We ran HSE06 hybrid DFT on tetragonal TiSnBa2O6 in P4/mmm, #123 ((001)-plane biaxial strain: -2%) and found that its computed direct band gap is 3.502 eV.
When monoclinic ordered Ge0.1875Si0.8125 in Pm, #6 is calculated with GFN1-xTB (tight binding), the computed direct band gap is 0.382 eV.